DFT-HSE06 gives CsPb2Cl5(100) (Immm) (6.5 Å film) a surface energy of 0.19 J/m2. rev-vdW-DF2 gives CoCl3 (R-3) (remark: doubtful) an electron effective mass of 3.88 m_e. DFT-HSE06 predicts that MgZn3Cd2S4Se2 (P1) has a volume of 23.1 Å³/atom. DFT-r2SCAN predicts that ScPtCu (I4mm) has a volume of 16.0 Å³/atom. PET-OMat-S (machine-learned potential) gives CoPdPt7 (Fmm2) a volume of 15.1 Å³/atom. rVV10 gives a two-dimensional crystal of In3Ga3S2Te4 (Cm) (1 layer) a hole mass (harmonic mean over directions) of 0.332 m_e. optB86b-vdW predicts that a neutral Si-on-Ge antisite in Si3C2Ge (Pmn21) (24-atom cell) has a density of states within about 0.4 eV of the Fermi level of 0.120 states/eV per atom. PBEsol+SOC gives the (10-10) surface of MnNi3Ga2 (P-3m1) (3.5 Å film) a work function of 4.56 eV. DFT-r2SCAN predicts that substitutional S on the N site in Yb2CN2O2 (P-3m1) (1 in 8) has a lattice constant a of 3.682 Å, a lattice constant c of 8.344 Å, a mean distance from the doped site to its nearest neighbour of 1.585 Å and a change in volume per atom of 4.467 %. DFT-r2SCAN gives AgInGeS4 (I-4) a lattice constant a of 5.914 Å and a lattice constant c of 9.939 Å. DFT-PBEsol predicts that ScCuAlSn (Pmmm) has a calculated band gap of 0.00 eV. DFT-PBEsol predicts that the (110) surface of FePt4Zn (P4/mmm) (3.9 Å film) has a surface energy of 2.26 J/m2. TPSSh gives substitutional Pd on the Si site (site 2 of 4) in SiO2 (P1) (1 in 8) a calculated widest gap near the Fermi level of 3.110 eV and a calculated gap between filled and empty levels of 1.709 eV. As measured, undoped SiO2 (amorphous, fused silica) has a band gap of 9.0 eV (298 K). DFT (LDA) predicts that MoPt4(100) (I4/m) (15.5 Å film) has a density of states within about 0.2 eV of the Fermi level of 0.818 states/eV per atom. GFN1-xTB (tight binding) predicts that neutral H in an interstitial position in Ti2WMoS8 (Imm2) (24-atom cell) (remark: doubtful: the average over energy may be far from the value at the Fermi level itself, and can even change the other way) has a density of states within about 0.4 eV of the Fermi level of 0.477 states/eV per atom. TM gives BeHgS2(010) (Pmn2_1) (7.6 Å film) an ionization potential of 5.44 eV. DFT-PBEsol predicts that BaCa3Au2O4Cl2 (Pm) has a hole mass (harmonic mean over directions) of 2.989 m_e, a shear modulus (Hill average) of 19.55 GPa, a Young's modulus (Hill average) of 52.48 GPa, a highest zone-centre vibration of the computed cell of 606.5 cm⁻¹, an energy of mixing from Ba2AuO2Cl and Ca2AuO2Cl in the R-3m structure of 27.91 meV/atom and a Poisson's ratio (Hill average) of 0.342. DFT-PBEsol predicts that HfV6Ge6(10-11) (P6/mmm) (11.7 Å film) has a surface energy of 2.11 J/m2. DFT-r2SCAN predicts that VSi2O6 (C2/c) has a formation energy of -2.82 eV/atom. DFT (LDA) predicts that CaHgO2 (C2/m) has a bulk modulus of 83 GPa. rev-vdW-DF2 gives Ta2RuCo3Ni2 (Cmmm) a density of states within about 0.4 eV of the Fermi level of 0.829 states/eV per atom, a spin polarisation near the Fermi level of -26.78 % and a largest spin moment on one atom of 0.678 μB. EAM (force field) gives Fe2Pt2Ni3 (C2/m) (remark: without LO-TO splitting) a highest zone-center phonon of 266 cm-1. DFT-PBEsol predicts that MnFe2Ni2 (P4/mmm) (remark: doubtful: it relaxed to a cell whose proportions differ from the given one's by over 8%) has a density of states within about 0.2 eV of the Fermi level of 1.051 states/eV per atom, a spin polarisation near the Fermi level of 18.01 %, a shear modulus (Hill average) of 117.7 GPa, a Young's modulus (Hill average) of 296.6 GPa, an elastic constant C11 of 418.2 GPa and an elastic constant C12 of 32.33 GPa. DFT (LDA) predicts that Ti2Ni3(001) (Cmcm) (8.5 Å film) has a calculated band gap of 0.00 eV.